Computed values

According to DFT (LDA), In5Sn [Cmmm] (remark: doubtful) has an average DOS within approximately ±0.2 eV of the Fermi level of 0.427 states/eV per atom.
At the DFT-PBEsol level, tetragonal TaRu3Ge2 [P4/mmm] shows an average DOS within approximately ±0.2 eV of the Fermi level of 0.580 states/eV per atom.
At the HSEsol level, tetragonal Li5Pt [P4/mmm] shows an average DOS within approximately ±0.2 eV of the Fermi level of 0.279 states/eV per atom.
At the MN15-L level, rhombohedral SbP3 [R32] (fixed AsP3 cell) shows an average DOS within approximately ±0.2 eV of the Fermi level of 0.376 states/eV per atom and an avg. Fermi velocity vF of 4.154 10⁵ m/s.
At the WC level, monoclinic NbWTiC3 [Cm] shows an average DOS within approximately ±0.2 eV of the Fermi level of 0.646 states/eV per atom.
At the r2SCAN+rVV10 level, D1a MoNi4 shows an average DOS within approximately ±0.2 eV of the Fermi level of 0.973 states/eV per atom, a direction-averaged Drude plasma frequency of 3.265 eV, an unscreened plasma frequency along c of 3.821 eV, an orientation-averaged ρλ product of 10.94 10⁻¹⁶ Ω m², a resistivity–mean free path product in the basal plane of 12.49 10⁻¹⁶ Ω m² and a bulk resistivity × MFP, c direction of 8.765 10⁻¹⁶ Ω m².
At the DFT-PBEsol level, cubic ZrAu2Ga [Fm-3m] shows an average DOS within approximately ±0.2 eV of the Fermi level of 0.356 states/eV per atom, a c11 of 142.3 GPa, a c12 of 145.9 GPa, a c44 of 31.56 GPa, a direction-averaged Drude plasma frequency of 5.555 eV and an orientation-averaged ρλ product of 12.89 10⁻¹⁶ Ω m².
At the r2SCAN+D3(BJ) level, trigonal TaHfMoS6 [P3m1] (fixed TaTiMoS6 cell) shows an average DOS within approximately ±0.2 eV of the Fermi level of 0.314 states/eV per atom.